DFT results

compound  space group  case  functional  remark  result
TaSi2  P6222  Fe migration by the vacancy mechanism, on Ta's site, paired with a vacancy of Ta, rich limits set by the pure elements or spontaneous vacancies, ignoring other compounds  r²SCAN  this method missed its lab check; an upper bound; a lower path may be missing; diffusion in real samples may be far faster  Q with thermal equilibrium vacancies (Ta-rich limit) 8.77 eV; Q with thermal equilibrium vacancies (Si-rich limit) 7.39 eV
Ta2AlC  No. 194  vacancy-assisted manganese migration, on Al's site, paired with a vacancy of Al  optB86b-vdW on r²SCAN geometries  the same calculation in r2SCAN missed its lab check; diffusion in real samples may be far faster  activation energy of diffusion with equilibrium vacancies, referenced to bulk Al 3.85 eV
tantalum(III) nitride  No. 189  vacancy-assisted manganese migration, on Ta's site, paired with a vacancy of Ta, rich limits set by the pure elements or spontaneous vacancies, ignoring other compounds  r²SCAN  this method missed its lab check; may not be converged with the cell's size; diffusion in real samples may be far faster  Q with thermal equilibrium vacancies (Ta-rich limit) 7.13 eV; Q with thermal equilibrium vacancies (N-rich limit) 4.43 eV
zirconium(IV) carbide  No. 225  vacancy-assisted iridium migration, on C's site, paired with a vacancy of C, rich limits set by the pure elements or spontaneous vacancies, ignoring other compounds  RPBE on r²SCAN geometries  the same calculation in r2SCAN missed its lab check; diffusion in real samples may be far faster  Q with thermal equilibrium vacancies (Zr-rich limit) 2.07 eV; Q with thermal equilibrium vacancies (C-rich limit) 2.95 eV
VN  P-6m2  Ir migration by the vacancy mechanism, on N's site, paired with a vacancy of N, rich limits set by the pure elements or spontaneous vacancies, ignoring other compounds  PBEsol on r²SCAN geometries  the same calculation in r2SCAN missed its lab check; may not be converged with the cell's size; an upper bound; diffusion in real samples may be far faster  Q with thermal equilibrium vacancies (V-rich limit) 3.43 eV; Q with thermal equilibrium vacancies (N-rich limit) 6.19 eV
RuSi  Pm-3m  Ni migration by the vacancy mechanism, on Si's site, paired with a vacancy of Si, rich limits set by the pure elements or spontaneous vacancies, ignoring other compounds  optB86b-vdW on r²SCAN geometries  the same calculation in r2SCAN missed its lab check; may not be converged with the cell's size; diffusion in real samples may be far faster  Q with thermal equilibrium vacancies (Ru-rich limit) 2.81 eV; Q with thermal equilibrium vacancies (Si-rich limit) 3.42 eV
titanium disilicide  No. 70  vacancy-assisted yttrium migration, on Ti's site, paired with a vacancy of Ti, axes a < b < c, rich limits set by the pure elements or spontaneous vacancies, ignoring other compounds  r²SCAN  this method missed its lab check; an upper bound; diffusion in real samples may be far faster  Q with thermal equilibrium vacancies (Ti-rich limit) 7.51 eV; Q with thermal equilibrium vacancies (Si-rich limit) 5.92 eV
molybdenum mononitride  No. 62  vacancy-assisted yttrium migration, on Mo's site, paired with a vacancy of Mo, axes b < c < a, rich limits set by the pure elements or spontaneous vacancies, ignoring other compounds  r²SCAN  this method missed its lab check; the perfect host can distort, which makes this less sure; a structure wasn't relaxed in its final electronic state; diffusion in real samples may be far faster  Q with thermal equilibrium vacancies (Mo-rich limit) 3.42 eV; Q with thermal equilibrium vacancies (N-rich limit) 2.39 eV